Simulation summary

Formula  Case  Method  Remark  Initial-state Zn 1s core-level shift (CLS) from the mean Zn binding energy in the defect-free film [eV]  Initial-state contribution to the Zn 1s binding energy shift, referenced to the same atom with no defect present [eV]
InGaZnO4 in the amorphous phase  Zn atom (bonded to 4 O; 2.61 Å from the defect) at interstitial H (charge +1; as a hydroxyl; nearest metals Ga at 2.5 Å, Zn at 2.5 Å, Zn at 2.5 Å, Zn at 2.6 Å and Ga at 3.0 Å)  r²SCAN  not checked against measurements; a learned potential made the glass; without the cell's charged background, about 0.2 eV higher per unit of positive charge; with the core hole its sign may differ  0.44  0.42